DFT results

With r2SCAN, we obtain for a (100) slab of Hf2Te [C2/m, #12] (outermost layer Hf2Te, subsurface Te) a surface energy σ of 0.87 J/m2.

With r2SCAN, we obtain for a (010) slab of La2Ni2In [Pbam, #55] (outermost layer La, subsurface Ni) an electron work function of 2.56 eV.

Calculations on H_{i} in In2AsP [I-42d, #122] (defect formation energy minimized over growth conditions) with r²SCAN+rVV10 with HSE06 band edges yield a formation energy in the +1 charge state with the Fermi level at the valence band maximum of 0.99 eV, a formation energy in the 0 charge state with the Fermi level at the valence band maximum of 1.89 eV and a formation energy in the -1 charge state with the Fermi level at the valence band maximum of 3.00 eV.

With r²SCAN with HSE06 band edges, we obtain for Al on Mg's site in Cs4Mg3H10 [Cmce] (site 4a at 0 0 0) (remark: further charges may be stable) a no. of unpaired e⁻ (charge +1) of 0.00 and a no. of unpaired e⁻ (charge 0) of 1.